DFT results

When the nearest metal to an H on metal at an O vacancy holding one H (charge -1; with two electrons trapped on metals) in amorphous InGaZnO4 of low density (5.53 g/cm³) is calculated with HSE06 ΔSCF on r²SCAN geometries (remark: not checked against measurements; a learned potential made the glass; most sites may ionize in a larger cell; some sites include a lasting rearrangement of the glass; most sites are probably less stable than at charge +1), the 1σ scatter in ΔE_B(Zn 2p) over 8 sites where the atom is Zn is 0.25 eV. We ran LAK ΔSCF on r²SCAN geometries on the metal atom (of those within 4 Å) whose 1s level changes most at an O vacancy (charge +2) in a-GaZnO (Ga:Zn = 5:1) (remark: not checked against measurements; a learned potential made the glass; most sites include a lasting rearrangement of the glass) and found that its 1σ scatter in ΔE_B(Zn 2p) over 7 sites where the atom is Zn is 0.45 eV.